Simulation summary

When a-SiO2-K2O (molar ratio 93:7) is calculated with r²SCAN+rVV10 (remark: a learned potential made the glass), the amorphous limit of thermal conductivity (Cahill–Pohl) at 300 K is 0.91 W/mK, the Cahill-Pohl minimum thermal conductivity at high temperature is 1.0 W/mK, the vL is 5.24 km/s and the shear-wave velocity VS is 3.13 km/s.